compound	space group	case	method	result
hexagonal Zn$_{3}$Pt$_{2}$Ce	P6/mmm	-3% equibiaxial strain in (0001), other strain components zero	TASK	mean density of states in a window of roughly ±0.2 eV centred on E$_{F}$ 0.933 states/eV per atom; spin polarization near the Fermi level 52.74 %; highest spin magnetic moment among all atomic sites 0.566 Bohr magnetons
cubic Cu$_{4}$IrTa	F$\bar{4}$3m	-	optB88-vdW	mean density of states in a window of roughly ±0.2 eV centred on E$_{F}$ 0.241 states/eV per atom; G$_{H}$ 95.16 GPa; polycrystalline Young's modulus (Hill) 250.5 GPa; C$_{11}$ 369.6 GPa; C$_{12}$ 155.9 GPa; C$_{44}$ 88.06 GPa
infinite-layer SrCuO2	P4/mmm	-	r²SCAN	mean density of states in a window of roughly ±0.2 eV centred on E$_{F}$ 0.174 states/eV per atom; average electron speed at the Fermi level 6.909 10⁵ m/s
GdCoPbSi2	Aem2	at 2.5 GPa	GGA-PBEsol	mean density of states in a window of roughly ±0.2 eV centred on E$_{F}$ 0.441 states/eV per atom; spin polarization near the Fermi level -8.41 %; highest spin magnetic moment among all atomic sites 6.910 Bohr magnetons